| Formula | Space group | Theory | Result |
|---|---|---|---|
| monopotassium phosphate (KH$_2$PO$_4$) | P2$_1$/c | r2SCAN | stiffness coefficient c$_{44}$ 11.4 GPa; stiffness coefficient c$_{55}$ 13.4 GPa; stiffness coefficient c$_{66}$ 16.1 GPa; stiffness coefficient c$_{15}$ -2.9 GPa; stiffness coefficient c$_{25}$ 0.2 GPa; stiffness coefficient c$_{35}$ -0.9 GPa |
| Cs2TiP4O13 | P-1 | r2SCAN | stiffness coefficient c$_{24}$ 2.2 GPa; stiffness coefficient c$_{25}$ 2.1 GPa; stiffness coefficient c$_{26}$ -9.9 GPa; stiffness coefficient c$_{34}$ 3.7 GPa; stiffness coefficient c$_{35}$ 0.4 GPa; stiffness coefficient c$_{36}$ -0.2 GPa |
| BaYCoMnO5 | Cm | r2SCAN+U | stiffness coefficient c$_{46}$ -0.5 GPa |
| Sc2Mg2Hf | I4/mmm | r2SCAN | stiffness coefficient c$_{11}$ 120 GPa; stiffness coefficient c$_{12}$ 10.2 GPa; stiffness coefficient c$_{13}$ 44.5 GPa; stiffness coefficient c$_{33}$ 79.1 GPa; stiffness coefficient c$_{44}$ 66.1 GPa; stiffness coefficient c$_{66}$ 17.7 GPa |
| Dy$_2$CdTe$_4$ (dysprosium cadmium telluride) | Fd-3m | r2SCAN+rVV10 | stiffness coefficient c$_{11}$ 59.8 GPa; stiffness coefficient c$_{12}$ 41.2 GPa; stiffness coefficient c$_{44}$ 19.2 GPa |
| NiRh$_3$Ge$_4$ (nickel rhodium germanide) | Pm | r2SCAN | stiffness coefficient c$_{11}$ 316 GPa; stiffness coefficient c$_{12}$ 131 GPa; stiffness coefficient c$_{13}$ 129 GPa; stiffness coefficient c$_{22}$ 196 GPa; stiffness coefficient c$_{23}$ 133 GPa; stiffness coefficient c$_{33}$ 246 GPa |
| intermetallic Pd$_3$Au$_2$Zn | Cmmm | r2SCAN | stiffness coefficient c$_{44}$ 86.4 GPa; stiffness coefficient c$_{55}$ 82.3 GPa; stiffness coefficient c$_{66}$ 11.2 GPa |
| GeO2 | C2/c | r2SCAN | stiffness coefficient c$_{11}$ 92.2 GPa; stiffness coefficient c$_{12}$ 37.1 GPa; stiffness coefficient c$_{13}$ 23.9 GPa; stiffness coefficient c$_{22}$ 29.7 GPa; stiffness coefficient c$_{23}$ 8.6 GPa; stiffness coefficient c$_{33}$ 43.7 GPa |